DFT results

crystal  space group  case  functional  remark  result  measured
tetragonal Ti6Nb4CoPd  I4/mmm, tetragonal  -  MACE-MPA-0 (machine-learned potential)  -  G_VRH 19.82 GPa; Young's modulus (Voigt–Reuss–Hill average) 56.73 GPa; highest zone-center phonon frequency of the computed cell 238.4 cm-1; alloy formation enthalpy from the P4/mmm parent compounds Ti3Nb2Pd and Ti3Nb2Co 17.31 meV atom⁻¹; ν_VRH 0.431; longitudinal wave speed cL in a polycrystal 4.882 km/s  -
InS  R3m  -2.4% biaxial strain in the (0001) plane  DFT (LDA)  -  calculated bandgap energy 1.00 eV  unstrained InS (orthorhombic, Pnnm): band gap 1.9 eV
orthorhombic Cu6SnWSe4S4  Imm2, orthorhombic  biaxially strained by +2.4% in the (010) plane  PET-OMat-S (machine-learned potential)  -  lowest ω_opt(Γ) (< 0 if imaginary) 49.37 cm-1  -
tetragonal PdSi2  I4/mcm, tetragonal  lattice fixed to that of CoSi2  DFT (r2SCAN)  without LO-TO splitting  highest Γ-point phonon frequency 552 cm-1  -